Relaxed structures from a DFT study of a Si vacancy near the interface of SiO2 on 4H-SiC(1-100)

They can include metastable forms and reference structures, such as a clean host or a free molecule. Learned potentials proposed many of the starting structures, and made any amorphous part.

A periodic cell (C80H4O69Si111, charge -1, net moment 1 μB), relaxed in HSE06:
264
Lattice="12.3112 0 0 0 10.0772 0 -0.1149 0.7693 25.09" pbc="T T T"
Si 7.628 5.166 0.203
Si 4.531 5.279 0.189
C 7.769 7.071 0.21
C 4.613 7.193 0.166
H 3.031 10.027 0.178
Si 1.482 5.294 0.33
C 1.495 7.184 0.251
Si 10.751 5.145 0.373
C 10.746 7.036 0.38
Si 3.03 2.784 1.134
C 9.155 4.54 1.142
C 6.078 4.576 1.061
Si 3.062 7.763 1.146
Si 6.171 7.77 1.072
Si 12.299 2.647 1.174
Si 6.1 2.689 1.153
Si 9.188 2.694 1.244
C -0.006 4.534 1.186
C 3.037 4.678 1.193
Si 9.218 7.756 1.216
Si 12.285 7.759 1.199
C 3.045 9.63 1.201
C 12.241 9.637 1.205
C 6.173 9.654 1.171
C 9.196 9.651 1.194
Si 4.594 0.202 2.031
C 1.533 2.086 2.039
C 4.552 2.101 2.007
Si 1.505 0.192 2.056
Si 7.668 0.189 2.107
Si 10.729 0.184 2.107
C 7.636 2.085 2.077
C 10.748 2.078 2.079
Si 6.113 5.217 2.888
Si 9.182 5.21 2.931
C 3.058 7.138 2.926
C 6.154 7.116 2.862
Si 12.286 5.199 2.961
Si 3.049 5.251 2.96
C 9.211 7.106 2.96
C 12.29 7.099 2.951
Si 1.516 2.704 3.826
Si 4.575 2.707 3.805
Si 7.651 2.704 3.842
Si 10.742 2.698 3.844
C 1.515 4.595 3.847
C 4.586 4.598 3.807
C 7.646 4.592 3.807
C 10.731 4.585 3.819
Si 1.517 7.747 3.834
Si 7.667 7.736 3.829
Si 10.751 7.731 3.849
Si 4.608 7.758 3.796
C 1.504 9.634 3.828
C 4.596 9.644 3.797
C 7.669 9.622 3.852
C 10.742 9.62 3.852
Si 3.056 0.181 4.708
Si 6.133 0.192 4.729
Si 9.194 0.188 4.738
Si 12.282 0.181 4.731
C 3.046 2.079 4.702
C 6.11 2.082 4.686
C 9.202 2.077 4.715
C 12.284 2.079 4.713
Si 1.508 5.226 5.623
Si 4.589 5.227 5.587
Si 7.656 5.218 5.598
Si 10.74 5.216 5.6
C 1.515 7.119 5.612
C 4.597 7.116 5.572
C 7.669 7.11 5.595
C 10.758 7.099 5.609
C 6.013 9.591 6.417
C 9.39 9.554 6.418
Si 3.044 2.703 6.475
Si 6.131 2.679 6.467
Si 9.196 2.679 6.5
Si 12.275 2.702 6.489
C 3.051 4.594 6.495
C 6.11 4.589 6.46
C 9.212 4.59 6.478
C 12.272 4.591 6.499
Si -0.03 7.742 6.504
Si 3.065 7.747 6.483
Si 9.206 7.722 6.497
Si 6.144 7.761 6.484
C -0.018 9.63 6.503
C 3.039 9.633 6.485
C 4.58 2.078 7.326
C 7.655 2.195 7.347
C 1.496 2.078 7.357
C 10.754 2.086 7.398
Si 1.512 10.261 7.376
Si 4.604 10.263 7.355
Si 10.76 10.272 7.412
Si 6.126 5.218 8.228
C 6.145 7.109 8.243
Si 3.056 5.223 8.279
Si 9.203 5.217 8.26
Si 12.259 5.224 8.28
C -0.037 7.117 8.287
C 3.063 7.116 8.269
C 9.213 7.109 8.268
Si 1.487 2.695 9.123
Si 4.596 2.702 9.072
Si 7.661 2.68 9.102
C 1.489 4.587 9.146
C 7.655 4.591 9.102
Si 1.515 7.743 9.148
Si 4.628 7.734 9.135
Si 7.676 7.752 9.135
C 4.593 9.614 9.12
Si 10.748 2.711 9.182
C 4.608 4.592 9.164
C 10.728 4.602 9.21
Si 10.728 7.748 9.178
C 1.503 9.629 9.157
C 10.765 9.636 9.181
C 7.689 9.584 9.278
C 3.052 2.045 9.906
C 6.104 2.069 9.954
C 9.199 2.08 10.019
Si 3.065 10.224 10.001
Si 6.136 10.268 9.962
Si 9.218 10.279 10.03
C -0.013 2.096 10.105
Si -0.021 10.268 10.083
Si 7.649 5.232 10.836
Si 1.481 5.234 10.908
C 1.518 7.125 10.928
C 4.667 7.112 10.924
C 7.682 7.125 10.936
Si 4.651 5.219 10.969
Si 10.712 5.256 11.011
C 10.71 7.15 10.989
Si 3.036 2.697 11.597
Si 6.068 2.672 11.695
C 3.033 4.586 11.733
Si 9.209 2.684 11.781
C 6.205 4.545 11.848
C 9.119 4.562 11.78
Si 3.113 7.695 11.763
Si -0.032 7.761 11.801
Si 6.179 7.81 11.818
C 3.074 9.567 11.789
C 6.13 9.683 11.755
C 9.232 9.7 11.84
Si -0.014 2.75 11.914
C -0.047 4.647 11.921
Si 9.171 7.824 11.862
C -0.016 9.624 11.884
C 1.615 2.051 12.644
C 4.513 2.093 12.581
C 7.603 2.122 12.625
Si 4.592 10.28 12.64
C 10.737 2.089 12.708
Si 1.572 10.222 12.678
Si 7.648 10.333 12.651
Si 10.763 10.294 12.786
O 8.695 4.939 13.135
O 3.277 6.922 13.22
O 12.234 7.1 13.304
Si 2.984 5.333 13.431
Si 7.152 4.442 13.498
O 6.385 7.509 13.454
O 8.973 7.57 13.5
Si 0.081 5.505 13.601
H 10.67 2.481 13.731
O 2.119 2.525 13.928
O 7.314 2.834 13.866
Si 3.759 2.78 14.105
H 4.619 9.838 14.05
O 1.561 5.248 14.181
O 1.73 9.724 14.217
O 7.61 9.733 14.174
O 3.991 4.404 14.316
Si 7.657 8.108 14.315
O 10.833 9.845 14.37
O 6.631 5.115 14.84
O 11.396 5.093 14.808
O 4.187 2.092 15.479
O 2.798 7.75 15.744
Si 1.769 9.01 15.656
O 7.66 7.837 15.915
Si 11.193 9.424 15.89
O 0.245 8.539 15.966
Si 11.348 4.686 16.368
Si 6.111 5.163 16.358
O 11.031 3.1 16.458
O 5.083 6.415 16.457
O 9.966 8.686 16.609
O 2.297 10.103 16.745
O 11.516 0.622 16.812
Si 3.995 7.534 16.825
Si 4.203 2.845 16.907
O 5.489 3.793 16.951
O 2.962 3.858 17.114
O 0.458 4.929 17.145
O 10.139 5.447 17.103
O 4.636 9.029 17.087
O 7.433 5.268 17.232
Si 8.51 8.359 17.226
Si 11.703 2.04 17.475
O 0.941 2.427 17.722
Si 3.605 10.155 17.707
Si 1.538 3.927 17.846
O 4.196 1.574 17.919
Si 8.797 5.535 17.999
O 7.786 9.64 17.967
O 3.266 7.117 18.216
O 8.671 7.143 18.323
O 11.04 2.155 18.935
O 8.865 4.372 19.145
O 3.206 9.609 19.181
O 1.808 4.334 19.384
Si 8.012 10.209 19.503
Si 3.341 8.031 19.552
O 9.582 9.801 19.645
O 7.88 1.793 19.784
O 4.814 7.781 20.153
Si 8.544 3.261 20.314
O 11.7 8.186 20.364
Si 11.273 2.182 20.536
O 2.083 7.639 20.457
O 7.003 9.322 20.469
Si 10.668 9.392 20.764
Si 1.205 4.355 20.882
O 0.185 3.109 21.023
O 11.523 0.666 21.055
O 9.894 2.812 21.089
O 0.403 5.761 21.055
Si 0.62 7.369 21.075
Si 6.102 8.078 21.076
O 6.925 6.687 21.253
O 7.772 4.195 21.433
O 2.43 4.158 21.956
O 9.682 8.977 21.963
Si 7.793 5.657 22.174
O 9.232 6.435 22.352
O 5.479 8.358 22.531
O 0.639 7.909 22.581
Si 9.374 7.892 23.087
O 2.939 8.983 23.138
Si 2.74 4.517 23.508
Si 4.476 8.938 23.635
O 7.316 5.474 23.722
Si 1.411 8.799 23.667
O 0.762 10.305 23.698
O 4.09 5.425 23.765
O 4.976 10.498 23.752
O 7.652 0.902 23.878
O 10.494 0.872 23.912
O 1.456 5.429 23.918
O 8.001 8.234 23.923
H 10.685 5.504 24.05
O 10.647 8.112 24.064
Si 11.983 1.038 24.586
Si 6.179 1.119 24.577
Si 9.072 1.208 24.627
O 2.855 3.269 24.574
O -0.091 2.654 24.782
O 5.964 2.726 24.761
O 9.084 2.828 24.83

A periodic cell (C80H4O69Si111, charge -2, net moment 2 μB), relaxed in HSE06:
264
Lattice="12.3112 0 0 0 10.0772 0 -0.1149 0.7693 25.09" pbc="T T T"
Si 7.622 5.168 0.208
Si 4.525 5.282 0.193
C 7.762 7.073 0.209
C 4.605 7.196 0.165
H 3 10.025 0.16
Si 1.474 5.296 0.333
C 1.485 7.185 0.25
Si 10.743 5.147 0.378
C 10.739 7.038 0.382
Si 3.023 2.785 1.136
C 9.148 4.541 1.143
C 6.071 4.578 1.058
Si 3.052 7.766 1.148
Si 6.164 7.773 1.075
Si 12.29 2.648 1.178
Si 6.093 2.69 1.153
Si 9.179 2.695 1.247
C 12.297 4.536 1.186
C 3.029 4.68 1.19
Si 9.211 7.758 1.22
Si 12.275 7.761 1.204
C 3.029 9.634 1.185
C 12.229 9.639 1.206
C 6.164 9.655 1.165
C 9.187 9.653 1.192
Si 4.577 0.201 2.022
C 1.525 2.087 2.038
C 4.543 2.102 2
Si 1.496 0.193 2.059
Si 7.656 0.188 2.112
Si 10.717 0.185 2.116
C 7.628 2.086 2.074
C 10.74 2.08 2.08
Si 6.107 5.22 2.893
Si 9.175 5.213 2.937
C 3.049 7.138 2.922
C 6.147 7.117 2.86
Si 12.279 5.201 2.966
Si 3.043 5.253 2.962
C 9.205 7.107 2.958
C 12.282 7.101 2.952
Si 1.511 2.704 3.83
Si 4.569 2.705 3.804
Si 7.64 2.703 3.845
Si 10.735 2.699 3.848
C 1.509 4.595 3.846
C 4.58 4.596 3.803
C 7.64 4.593 3.807
C 10.726 4.587 3.82
Si 1.511 7.749 3.838
Si 7.66 7.742 3.834
Si 4.599 7.763 3.799
C 1.492 9.636 3.827
C 4.578 9.646 3.77
C 7.657 9.623 3.846
Si 10.741 7.737 3.856
C 10.727 9.624 3.857
Si 3.052 0.176 4.708
Si 6.108 0.172 4.746
Si 12.269 0.18 4.738
C 3.04 2.078 4.699
C 6.1 2.078 4.678
C 9.195 2.08 4.714
C 12.277 2.08 4.714
Si 9.17 0.185 4.759
Si 1.506 5.228 5.626
Si 4.585 5.233 5.587
Si 7.651 5.231 5.6
Si 10.737 5.228 5.604
C 1.509 7.12 5.612
C 4.592 7.11 5.567
C 7.664 7.116 5.594
C 10.75 7.107 5.613
C 6.035 9.612 6.402
C 9.354 9.574 6.441
Si 3.045 2.699 6.477
Si 6.114 2.68 6.454
Si 9.213 2.697 6.493
Si 12.274 2.703 6.493
C 3.049 4.591 6.493
C 6.109 4.591 6.458
C 9.211 4.601 6.478
C 12.269 4.593 6.499
Si 9.192 7.745 6.508
Si 12.276 7.748 6.506
Si 3.068 7.751 6.479
Si 6.139 7.815 6.477
C -0.03 9.634 6.508
C 3.029 9.635 6.484
C 4.58 2.073 7.321
C 7.662 2.265 7.345
Si 4.638 10.243 7.324
C 1.495 2.077 7.356
C 10.753 2.088 7.401
Si 1.509 10.258 7.373
Si 10.737 10.267 7.42
Si 6.134 5.236 8.226
C 6.157 7.123 8.238
Si 3.063 5.224 8.277
Si 9.205 5.229 8.265
Si 12.261 5.226 8.282
C -0.033 7.117 8.289
C 3.069 7.117 8.267
C 9.218 7.113 8.274
Si 1.492 2.694 9.121
Si 4.608 2.696 9.066
Si 7.67 2.683 9.123
C 1.493 4.586 9.144
C 7.659 4.594 9.104
Si 1.522 7.744 9.144
Si 4.644 7.742 9.127
Si 7.687 7.809 9.141
C 4.613 9.616 9.112
Si 10.748 2.709 9.187
C 4.615 4.591 9.16
C 10.732 4.602 9.211
Si 10.729 7.753 9.179
C 1.511 9.63 9.157
C 7.724 9.609 9.25
C 10.773 9.637 9.191
C 3.06 2.044 9.901
Si 6.19 10.248 9.943
C 6.113 2.063 9.952
C 9.207 2.076 10.028
Si 3.086 10.221 9.988
Si 9.197 10.259 10.031
C -0.007 2.096 10.105
Si -0.016 10.266 10.082
Si 7.656 5.24 10.838
Si 1.488 5.235 10.904
C 1.524 7.124 10.927
C 4.675 7.111 10.922
C 7.689 7.12 10.943
Si 4.66 5.22 10.962
Si 10.715 5.258 11.011
C 10.716 7.15 10.992
Si 3.044 2.694 11.591
Si 6.077 2.665 11.689
C 3.039 4.584 11.73
Si 9.216 2.681 11.784
C 6.21 4.54 11.847
C 9.125 4.559 11.783
Si 3.123 7.694 11.756
Si -0.026 7.761 11.798
Si 6.19 7.813 11.815
C 3.083 9.566 11.784
C 6.136 9.683 11.762
Si -0.007 2.748 11.911
C -0.04 4.646 11.92
Si 9.174 7.828 11.865
C -0.008 9.624 11.888
C 9.252 9.701 11.864
C 1.623 2.05 12.641
C 4.52 2.091 12.578
C 7.609 2.119 12.629
Si 4.601 10.275 12.636
C 10.748 2.09 12.714
Si 1.582 10.221 12.668
Si 7.657 10.327 12.652
Si 10.771 10.294 12.792
O 8.7 4.935 13.141
O 3.279 6.921 13.219
O 12.245 7.099 13.306
Si 2.99 5.331 13.424
Si 7.156 4.438 13.491
O 6.387 7.508 13.46
O 8.98 7.566 13.51
Si 0.09 5.504 13.593
H 10.684 2.486 13.735
O 2.126 2.521 13.928
O 7.316 2.832 13.871
Si 3.766 2.779 14.096
H 4.601 9.848 14.053
O 1.568 5.245 14.181
O 1.733 9.726 14.214
O 7.614 9.733 14.185
O 3.994 4.403 14.318
Si 7.662 8.108 14.312
O 10.858 9.86 14.388
O 6.638 5.111 14.84
O 11.407 5.093 14.808
O 4.19 2.096 15.479
Si 1.778 9.014 15.648
O 2.808 7.755 15.742
O 7.667 7.834 15.918
Si 11.206 9.425 15.899
O 0.259 8.541 15.981
Si 11.354 4.681 16.361
Si 6.117 5.163 16.353
O 11.043 3.095 16.456
O 5.09 6.416 16.462
O 9.977 8.685 16.618
O 2.307 10.107 16.74
O 11.523 0.613 16.842
Si 4.003 7.536 16.822
Si 4.207 2.848 16.902
O 5.491 3.797 16.956
O 2.966 3.859 17.121
O 10.143 5.437 17.101
O 4.646 9.03 17.091
O 0.459 4.926 17.15
O 7.434 5.266 17.237
Si 8.517 8.357 17.222
Si 11.709 2.04 17.482
O 0.946 2.426 17.735
Si 3.612 10.159 17.703
O 4.204 1.577 17.918
Si 1.541 3.928 17.851
Si 8.801 5.533 17.995
O 7.791 9.637 17.969
O 3.268 7.121 18.213
O 8.681 7.141 18.323
O 11.04 2.171 18.939
O 8.869 4.371 19.146
O 3.209 9.614 19.178
O 1.809 4.337 19.389
Si 3.342 8.037 19.547
Si 8.013 10.209 19.503
O 9.584 9.81 19.648
O 7.878 1.795 19.783
O 4.815 7.785 20.147
Si 8.542 3.264 20.315
O 11.703 8.195 20.359
Si 11.272 2.189 20.54
O 2.083 7.644 20.451
O 7.003 9.325 20.471
Si 10.67 9.397 20.766
Si 1.205 4.363 20.886
O 0.181 3.119 21.027
O 0.402 5.77 21.05
O 11.525 0.673 21.054
O 9.89 2.814 21.094
Si 0.621 7.377 21.074
Si 6.098 8.081 21.079
O 6.92 6.69 21.253
O 7.768 4.2 21.429
O 2.427 4.166 21.958
O 9.684 8.977 21.961
Si 7.791 5.661 22.175
O 9.23 6.439 22.344
O 5.467 8.358 22.528
O 0.637 7.918 22.577
Si 9.372 7.893 23.088
O 2.931 8.99 23.138
Si 2.733 4.524 23.514
Si 4.469 8.942 23.639
O 7.316 5.477 23.721
Si 1.404 8.804 23.673
O 0.751 10.308 23.696
O 4.974 10.501 23.742
O 4.084 5.43 23.764
O 7.647 0.906 23.873
O 10.486 0.875 23.909
O 1.448 5.436 23.915
O 7.997 8.232 23.918
H 10.677 5.509 24.053
O 10.645 8.112 24.063
Si 11.972 1.039 24.592
Si 6.174 1.12 24.577
Si 9.065 1.21 24.63
O 2.845 3.272 24.571
O -0.1 2.656 24.781
O 5.96 2.728 24.756
O 9.078 2.83 24.83

A periodic cell (C80H4O69Si111, charge -3, net moment 1 μB), relaxed in HSE06:
264
Lattice="12.3112 0 0 0 10.0772 0 -0.1149 0.7693 25.09" pbc="T T T"
Si 7.624 5.169 0.216
Si 4.527 5.283 0.198
C 7.763 7.074 0.212
C 4.606 7.197 0.166
H 3 10.028 0.161
Si 1.475 5.298 0.337
C 1.486 7.188 0.251
Si 10.743 5.149 0.385
C 10.74 7.041 0.384
Si 3.026 2.785 1.142
C 9.149 4.543 1.145
C 6.072 4.578 1.058
Si 6.166 7.774 1.084
Si 12.292 2.65 1.182
Si 6.095 2.689 1.158
C 12.299 4.538 1.185
C 3.03 4.681 1.189
Si 3.053 7.769 1.155
Si 9.211 7.76 1.226
Si 12.276 7.764 1.21
C 3.03 9.636 1.185
C 12.23 9.641 1.206
C 6.165 9.656 1.167
C 9.188 9.655 1.195
Si 9.18 2.696 1.252
Si 4.578 0.203 2.03
C 1.527 2.089 2.038
C 4.545 2.102 2.001
Si 1.498 0.194 2.064
Si 7.656 0.191 2.122
Si 10.718 0.19 2.122
C 7.629 2.087 2.074
C 10.743 2.084 2.08
Si 6.109 5.219 2.902
Si 9.175 5.215 2.946
C 3.049 7.139 2.921
C 6.147 7.117 2.862
Si 12.28 5.204 2.971
Si 3.046 5.253 2.967
C 9.205 7.11 2.96
C 12.283 7.104 2.952
Si 1.513 2.705 3.836
Si 4.579 2.701 3.817
C 1.51 4.596 3.846
C 4.58 4.593 3.801
C 7.641 4.592 3.808
C 10.729 4.592 3.818
Si 1.511 7.75 3.842
Si 7.66 7.744 3.844
Si 4.599 7.765 3.808
C 1.492 9.637 3.828
C 4.579 9.647 3.771
Si 7.641 2.7 3.857
Si 10.732 2.703 3.856
Si 10.741 7.743 3.861
C 7.659 9.624 3.85
C 10.727 9.629 3.856
Si 3.055 0.176 4.714
Si 12.268 0.184 4.742
C 3.042 2.077 4.699
C 6.105 2.074 4.684
C 9.198 2.087 4.713
C 12.279 2.083 4.713
Si 6.112 0.169 4.765
Si 9.168 0.198 4.766
Si 1.508 5.227 5.631
Si 4.587 5.229 5.591
Si 7.652 5.226 5.611
Si 10.736 5.234 5.608
C 1.508 7.121 5.612
C 4.582 7.1 5.563
C 7.662 7.112 5.594
C 10.752 7.115 5.611
C 6.021 9.579 6.4
C 9.363 9.568 6.434
Si 3.058 2.693 6.481
Si 6.176 2.671 6.483
Si 9.163 2.697 6.518
Si 12.268 2.704 6.496
C 3.048 4.586 6.493
C 6.1 4.595 6.453
C 9.225 4.613 6.469
C 12.271 4.595 6.496
Si 9.186 7.743 6.512
Si 3.069 7.751 6.479
Si 6.131 7.804 6.479
Si 12.274 7.752 6.506
C 3.026 9.635 6.487
C 12.28 9.637 6.509
C 4.593 2.068 7.316
C 7.676 2.201 7.329
Si 4.649 10.237 7.323
C 1.497 2.077 7.353
C 10.751 2.093 7.396
Si 1.508 10.258 7.372
Si 10.73 10.278 7.418
Si 6.138 5.226 8.223
C 6.152 7.111 8.241
Si 3.066 5.218 8.276
Si 9.197 5.223 8.259
Si 12.257 5.223 8.28
C -0.035 7.116 8.288
C 3.067 7.112 8.267
C 9.215 7.109 8.276
Si 7.673 2.667 9.048
Si 1.492 2.689 9.117
Si 4.617 2.684 9.058
C 1.492 4.582 9.142
C 7.658 4.594 9.11
Si 1.52 7.741 9.139
Si 4.645 7.736 9.124
Si 7.681 7.799 9.149
C 4.611 9.608 9.113
Si 10.739 2.702 9.179
C 4.614 4.582 9.16
C 10.73 4.598 9.209
Si 10.722 7.752 9.174
C 1.508 9.626 9.157
C 10.768 9.633 9.188
C 7.717 9.576 9.265
C 3.059 2.038 9.897
C 6.12 2.054 9.94
Si 6.198 10.237 9.934
C 9.201 2.068 10.015
Si 3.086 10.217 9.982
Si 9.181 10.251 10.017
C -0.008 2.092 10.102
Si -0.022 10.263 10.075
Si 7.655 5.231 10.832
Si 1.486 5.23 10.899
C 1.522 7.12 10.925
C 4.673 7.104 10.924
Si 4.662 5.211 10.956
Si 10.71 5.252 11.003
C 7.687 7.104 10.957
C 10.713 7.145 10.992
Si 3.044 2.688 11.583
Si 6.082 2.656 11.668
C 3.037 4.578 11.729
Si 9.21 2.672 11.764
C 6.208 4.53 11.846
C 9.125 4.55 11.781
Si 3.122 7.689 11.752
Si -0.03 7.757 11.793
Si 6.19 7.807 11.815
C 3.08 9.56 11.783
C 6.13 9.678 11.767
Si -0.01 2.742 11.903
C -0.043 4.642 11.917
Si 9.168 7.823 11.862
C -0.011 9.62 11.886
C 9.25 9.695 11.865
C 1.621 2.046 12.637
C 4.521 2.087 12.572
C 7.607 2.113 12.624
Si 4.599 10.271 12.634
Si 7.654 10.322 12.646
C 10.743 2.086 12.706
Si 1.579 10.218 12.659
Si 10.765 10.291 12.783
O 8.703 4.923 13.143
O 3.272 6.917 13.22
O 12.246 7.096 13.306
Si 2.987 5.325 13.417
Si 7.156 4.427 13.479
O 6.382 7.506 13.468
O 8.981 7.562 13.515
Si 0.091 5.499 13.584
H 10.674 2.486 13.725
O 2.127 2.513 13.928
O 7.318 2.824 13.87
Si 3.767 2.774 14.084
H 4.584 9.852 14.055
O 1.566 5.238 14.182
O 1.725 9.726 14.212
O 7.615 9.733 14.186
O 3.99 4.4 14.32
Si 7.66 8.108 14.306
O 10.862 9.865 14.39
O 6.641 5.101 14.835
O 11.409 5.094 14.809
O 4.187 2.096 15.475
Si 1.776 9.014 15.641
O 2.807 7.755 15.743
O 7.666 7.835 15.919
Si 11.207 9.427 15.895
O 0.26 8.542 15.989
Si 6.118 5.16 16.342
Si 11.355 4.683 16.357
O 11.044 3.096 16.46
O 5.092 6.415 16.459
O 9.98 8.687 16.623
O 2.308 10.107 16.736
O 11.523 0.613 16.847
Si 4.006 7.536 16.815
Si 4.206 2.849 16.893
O 5.49 3.799 16.956
O 2.966 3.86 17.126
O 10.144 5.437 17.102
O 4.648 9.03 17.088
O 0.457 4.926 17.155
O 7.432 5.265 17.235
Si 8.517 8.358 17.217
Si 11.71 2.04 17.482
O 0.946 2.426 17.74
Si 3.614 10.16 17.694
O 4.205 1.578 17.913
Si 1.541 3.929 17.853
Si 8.799 5.534 17.991
O 7.793 9.638 17.971
O 3.275 7.122 18.21
O 8.68 7.141 18.321
O 11.041 2.173 18.942
O 8.867 4.372 19.143
O 3.213 9.617 19.172
O 1.81 4.339 19.391
Si 3.346 8.039 19.542
Si 8.014 10.209 19.505
O 9.585 9.814 19.652
O 7.879 1.797 19.785
O 4.816 7.787 20.147
Si 8.542 3.268 20.315
O 2.083 7.649 20.444
O 11.704 8.2 20.36
Si 11.272 2.193 20.542
O 7.003 9.326 20.472
Si 10.671 9.4 20.771
Si 1.207 4.367 20.89
O 0.181 3.124 21.028
O 0.404 5.775 21.049
O 11.526 0.677 21.056
O 9.89 2.819 21.093
Si 0.625 7.383 21.076
Si 6.097 8.082 21.084
O 6.918 6.691 21.253
O 7.768 4.204 21.427
O 2.429 4.17 21.96
O 9.684 8.978 21.962
Si 7.791 5.665 22.18
O 9.231 6.444 22.336
O 5.464 8.361 22.528
O 0.643 7.924 22.576
Si 9.373 7.895 23.093
O 2.933 8.995 23.138
Si 2.735 4.528 23.521
Si 4.47 8.944 23.648
O 7.321 5.48 23.722
Si 1.407 8.809 23.68
O 0.749 10.311 23.694
O 4.98 10.502 23.741
O 4.086 5.434 23.763
O 7.65 0.907 23.875
O 10.487 0.878 23.91
O 1.449 5.442 23.913
O 7.996 8.229 23.916
H 10.677 5.518 24.056
O 10.646 8.113 24.063
Si 11.973 1.042 24.597
Si 6.177 1.121 24.584
Si 9.066 1.212 24.638
O 2.846 3.275 24.571
O -0.098 2.658 24.78
O 5.961 2.729 24.756
O 9.081 2.833 24.831
